Calculated properties

Formula	Theory	Remark	Electron barrier [eV]	Hole barrier [eV]
ZrSi2(001) contact to monoclinic ZrO2(110)	r2SCAN+rVV10 with HSE06 band edges	this method failed a lab check: a barrier's change between two metals on one substrate	1.38	3.82
ErZn12 on Ge(111)	r2SCAN with HSE06 band edges	this method failed its lab check; 4f levels left out	0.52	0.13
BaPd(010) contact to BaSnO3(100)	r2SCAN+rVV10 with HSE06 band edges	this method failed a lab check: a barrier's change between two metals on one substrate	-0.58	3.16
ScAl3(110) contact to BAs(110)	r2SCAN+rVV10 with HSE06 band edges	this method failed a lab check: a barrier's change between two metals on one substrate	1.36	0.39